First-principles data

AgPdPtMg (space group Pmmm), neutral Pt monovacancy (V_{Pt}), 32-atom cell, chemical potentials of the pure elements by LDA (remark: doubtful: it includes the strain energy of another functional's geometry) => energy of formation 1.68 eV
Au2Cu3Zn3 (space group Pmmm), neutral C interstitial, 32-atom cell, from the pure elements by r2SCAN => energy of formation 2.64 eV
Ru5Nb3B2 (space group P4/mbm), neutral interstitial O (O_{i}), 40-atom cell, chemical potentials of the pure elements by r2SCAN => energy of formation -0.75 eV
layered MoLiO2 (space group R-3m), neutral Li antisite on the Mo site (Li_{Mo}), 28-atom cell, chemical potentials of the pure elements by TM (remark: doubtful: it includes the strain energy of another functional's geometry) => energy of formation -2.46 eV